Computed values

Ru(0001) + (2×2)-O_hcp at θ = 1/4, reaction SiMe3(NMe2) → SiMe3* + NMe2* (SiMe3(NMe2) = (dimethylamino)trimethylsilane), cell footprint 1.01 nm² | RPBE//r2SCAN+rVV10 (remark: not checked against measurements) | reaction energy before product desorption, relative to the separated reactants, with the surface annealed: 0.03 eV
amorphous SiO₂ with 4.1 OH per 100 Å² of surface, reaction O-[C3H9Si]* + TaCl5 → O-TaCl4* + [C3H9Si]Cl at a full inhibitor layer of (dimethylamino)trimethylsilane (bound by SiMe3(NMe2) + H* → SiC3H9* + C2H7N; 2.8 per nm²), cell footprint 1.45 nm² | r2SCAN+rVV10 (remark: not checked against measurements; one patch of a glass that a learned potential made; the slab has a lower form) | reaction energy from the separated reactants to the adsorbed products: -0.13 eV | reaction energy to the fully separated products, referenced to the separated reactants: -0.59 eV
the reaction cyclo[CH(O)CHCHCHCHCH]* + O* → cyclo[CCH(O)CHCHCHCH]* + OH* on Mo(111) | rev-vdW-DF2 (remark: not checked against measurements) | ΔE_r (each adsorbed species calculated separately): 0.38 eV